Computed values

Calculations on ZrTiN₂ (space group P4/mmm) with PBEsol yield an electronic density of states near the Fermi level (within about 0.2 eV) of 0.421 states/eV per atom and a ⟨vF⟩ of 7.260 10⁵ m/s. Calculations on the (001) NaCl-type lanthanum monotelluride surface (13.0 Å film) with PBE yield an electronic density of states near the Fermi level (within about 0.2 eV) of 0.766 states/eV per atom. With optB86b-vdW, we obtain for an atomically thin sheet of B₂CTe (space group R3m) (2 layers) an electronic density of states near the Fermi level (within about 0.2 eV) of 0.250 states/eV per atom. With PBE, we obtain for the (010) PtNiGeSi surface (space group P2₁/m) (5.4 Å film) an electronic density of states near the Fermi level (within about 0.2 eV) of 0.570 states/eV per atom. With PBEsol, we obtain for the (010) C54 titanium disilicide surface (space group Fddd) (10.2 Å film) an electronic density of states near the Fermi level (within about 0.2 eV) of 0.567 states/eV per atom. With PBE, we obtain for TaN (space group P63/mmc) an electronic density of states near the Fermi level (within about 0.2 eV) of 0.166 states/eV per atom and a ⟨vF⟩ of 4.320 10⁵ m/s. Calculations on rhombohedral Sb (space group R-3m) with LDA (remark: doubtful) yield an electronic density of states near the Fermi level (within about 0.2 eV) of 0.070 states/eV per atom. With PBE, we obtain for the (11-20) LuScSbBi surface (space group R3m) (8.6 Å film) an electronic density of states near the Fermi level (within about 0.2 eV) of 0.297 states/eV per atom. With PBEsol, we obtain for a (100) film of CeFeSi (about 8 Å thick (on the ordered crystal's own axes), with Sn for the outermost Si) (remark: doubtful: the average over energy may be far from the value at the Fermi level itself, and can even change the other way) an electronic density of states near the Fermi level (within about 0.2 eV) of 1.232 states/eV per atom. Calculations on the (010) surface of Fe3Co (space group Cmmm) (7.9 Å film) with PBEsol yield an electronic density of states near the Fermi level (within about 0.2 eV) of 0.949 states/eV per atom, a spin polarization ratio near the Fermi energy of -35.41 % and a max. atomic spin moment ms of 2.678 μB. Calculations on the (010) FeB-type titanium monosilicide surface (11.0 Å film) with PBE yield an electronic density of states near the Fermi level (within about 0.2 eV) of 0.579 states/eV per atom. With PBEsol, we obtain for fluorite-type Al₂Cu (space group Fm-3m) an electronic density of states near the Fermi level (within about 0.2 eV) of 0.281 states/eV per atom and a ⟨vF⟩ of 11.47 10⁵ m/s. Calculations on the (101) AlIn surface (space group P4/mmm) (7.7 Å film) with LDA yield an electronic density of states near the Fermi level (within about 0.2 eV) of 0.430 states/eV per atom. Calculations on the (100) Fe₄Co surface (space group C2/m) (6.9 Å film) with PBEsol (remark: doubtful) yield an electronic density of states near the Fermi level (within about 0.2 eV) of 1.950 states/eV per atom. Calculations on the (001) Pt₂Ni₃ surface (space group C2/m) (8.4 Å film) with vdW-DF-cx yield an electronic density of states near the Fermi level (within about 0.2 eV) of 1.709 states/eV per atom, a spin polarization ratio near the Fermi energy of -67.10 % and a max. atomic spin moment ms of 0.829 μB. Calculations on the (100) facet of CaN₂ (calcium diazenide) (space group I4/mmm) (10.6 Å film) with r²SCAN+D4 yield an electronic density of states near the Fermi level (within about 0.2 eV) of 0.436 states/eV per atom. With PBE, we obtain for the (100) NaMnP surface (space group P4/nmm) (9.4 Å film) an electronic density of states near the Fermi level (within about 0.2 eV) of 0.540 states/eV per atom, a spin polarization ratio near the Fermi energy of -28.93 % and a max. atomic spin moment ms of 2.855 μB. Calculations on FeCu₄Al₅ (space group P4/mmm) with LDA yield an electronic density of states near the Fermi level (within about 0.2 eV) of 0.248 states/eV per atom. With LDA, we obtain for FeB₄ (iron tetraboride) (space group Pnnm) an electronic density of states near the Fermi level (within about 0.2 eV) of 0.366 states/eV per atom. Calculations on the (100) TiVO₄ surface (space group Cmmm) (9.7 Å film) with PBE yield an electronic density of states near the Fermi level (within about 0.2 eV) of 0.325 states/eV per atom, a spin polarization ratio near the Fermi energy of 97.00 % and a max. atomic spin moment ms of 0.968 μB. Calculations on a thin (001)-oriented layer of PtAl (about 10 Å thick, with Ga for the outermost Al) with PBE yield an electronic density of states near the Fermi level (within about 0.2 eV) of 0.280 states/eV per atom. Calculations on an atomically thin sheet of TiSnSe₄ (space group C2/m) (1 layer) with LDA yield an electronic density of states near the Fermi level (within about 0.2 eV) of 0.220 states/eV per atom. Calculations on the (110) TiVC₂ surface (space group P4/mmm) (16.8 Å film) with PBEsol yield an electronic density of states near the Fermi level (within about 0.2 eV) of 0.370 states/eV per atom. With PBE, we obtain for a thin (100)-oriented layer of CoPt₂Ni₃ (about 13 Å thick (on the ordered crystal's own axes), with Ru for the outermost Pt) an electronic density of states near the Fermi level (within about 0.2 eV) of 1.367 states/eV per atom, a spin polarization ratio near the Fermi energy of -47.43 % and a max. atomic spin moment ms of 2.044 μB.